Calculations on an O vacancy near the SiO$_{2}$/Si$_{0.5}$Ge$_{0.5}$(001) interface, with Si$_{0.5}$Ge$_{0.5}$ strained to Si (5.7 Å into the amorphous SiO2 from interface 1, total charge 0, reaction: Si-Si + HF → Si-F + H-Si) with r2SCAN+rVV10 + transition-state theory with a kT/h prefactor (remark: one path at one site in one model; the reactants have a lower arrangement; not checked against measurements) yield an order of magnitude, log10(k/s⁻¹), of the forward rate with zero-point vibrational energy correction at 125 °C of -0.8 and an order of magnitude, log10(k/s⁻¹), of the forward rate with zero-point vibrational energy correction at 400 °C of 5.0.